crystal  system  functional  remark  ¹¹B→¹⁰B isotope shift of the harmonic frequency for the defect's B atom [1/cm]
AlN (aluminum nitride)  (V_N + B_Al) complex, charge -1, C1 symmetry, local vibrational mode: the only one, mostly of atoms other than the defect's B, in a phonon gap  r²SCAN  its lab check passed, but had no case like this  3.0